In-Ga-Zn oxide (amorphous, 1:3:2 metal atomic ratio), O atom (bonded to 3 Ga; 3.14 Å from the defect) at an O vacancy (charge 0; the missing O was bonded to 2 Ga and 1 Zn; nearest metals Ga at 1.7 Å, Ga at 1.7 Å, Zn at 2.8 Å, Ga at 3.2 Å and Ga at 3.3 Å) by LAK on r²SCAN geometries (remark: such values missed their lab check; a learned potential made the glass) → quadrupole coupling C_Q of ¹⁷O 4.63 MHz